First-principles data

[HSE06-D3(BJ) on r2SCAN+rVV10 geometries] bilayer of WSSe (S-W-Se from the bottom) on WSSe (Se-W-S from the bottom) in AbA AbA stacking, sites lettered from the bottom, anions in capitals (remark: not checked against measurements; sensitive to the layer spacing, which this method didn't relax): total energy referenced to the AbA BcB-stacked structure = 132.69 meV per unit cell
[detailed balance with unit sticking on RPBE//rev-vdW-DF2] atomic Cl adsorbed on N-terminated ε-TaN(10-11) (remark: the same calculation in rev-vdW-DF2 missed its lab check on binding energies): log10 of the rate constant for desorption in s⁻¹ at 200 °C = -30.6, log10 of the rate constant for desorption in s⁻¹ at 300 °C = -22.8, log10 of the rate constant for desorption in s⁻¹ at 400 °C = -17.3